Simulation summary

When gaseous BOCl2⁻ (singlet, anion of: dichlorooxoboron) is calculated with ωB97X-D3(BJ), the harmonic wavenumber of normal mode 1 of 6 in order of increasing frequency is 250 cm^-1, the harmonic wavenumber of normal mode 2 of 6 in order of increasing frequency is 350 cm^-1, the harmonic wavenumber of normal mode 3 of 6 in order of increasing frequency is 486 cm^-1, the harmonic wavenumber of normal mode 4 of 6 in order of increasing frequency is 528 cm^-1, the harmonic wavenumber of normal mode 5 of 6 in order of increasing frequency is 657 cm^-1 and the harmonic wavenumber of normal mode 6 of 6 in order of increasing frequency is 1684 cm^-1.

We ran PBEsol ΔSCF on r2SCAN+rVV10 geometries on a Si atom (in C2H6NSi; bonded to H, N and C, and to O of the surface) of the adsorbed product of the step O-SiH(NMe2)2* → O-SiH(NMeCH2)* + HNMe2 (earlier: SiH(NMe2)3 binds at O-H and loses NMe2 as HNMe2) on amorphous SiO2 with 4.1 OH groups/nm² (areal coverage of 0.69 per square nanometer) (remark: its lab check passed, but had no case like this; one small patch, and a learned potential made the glass; the surface is metastable, as it has a lower form; the product may have lower forms) and found that its BE(Si 2p3/2) relative to E_vac of the surface prior to adsorption (single-line experimental calibration) is 107.60 eV and its Si 2p3/2 CLS relative to the substrate component is -0.99 eV.

When antipolar orthorhombic (Pbca) ZrO2 with Sn on 6.25% of the cation sites (stress-free, one quasi-random Zr30Sn2O64 cell) is calculated with DFT (PBEsol) (remark: not checked against measurements), the min(a_pc, b_pc, c_pc) is 5.022 Å, the pseudocubic lattice parameter b_pc, with a_pc ≤ b_pc ≤ c_pc is 5.071 Å and the max(a_pc, b_pc, c_pc) is 5.246 Å.

We ran harmonic transition-state theory on optB88-vdW//rev-vdW-DF2 on the reaction Mo(N(CH3)2)* + H* → Mo* + HN(CH3)2* on Mo(111) (remark: the same calculation in rev-vdW-DF2 missed its lab check on barriers; a lower minimum lies just before the saddle) and found that its log₁₀(k_1/s⁻¹), forward step, per site with θ = 1 for each adsorbed reactant, T = 200 °C is -3.3, its log₁₀(k_1/s⁻¹), forward step, per site with θ = 1 for each adsorbed reactant, T = 300 °C is -0.3 and its log₁₀(k_1/s⁻¹), forward step, per site with θ = 1 for each adsorbed reactant, T = 400 °C is 1.8.